Computed values

With ωB97M-V//ωB97X-D3(BJ), we obtain for gaseous SnS (name: tin monosulfide) an energy change of the cation on relaxation from the neutral geometry of -0.29 eV and a ΔE for anion relaxation from the neutral equilibrium structure of -0.12 eV.